First-principles data

[Ti(C$_7$H$_5$O$_3$)(OH)(H$_2$O)$_3$]²⁺(aq), distorted octahedral, singlet, ligand bound by 1 carboxyl O and 1 phenolic O, protonated at carboxyl O; ligand, in any protonation state: salicylate
functional: ωB97M-V/SMD//B3LYP-D4 with no outer waters
IAO partial charge of Ti: 1.53 e
intrinsic atomic orbital charge on the salicylate ligand: -0.08 e
IAO fragment charge of the hydroxido ligand: -0.19 e
⟨q$_{IAO}$⟩ of the H₂O ligands: 0.25 e
charge of the most positive hydrogen atom in the intrinsic atomic orbital basis: 0.457 e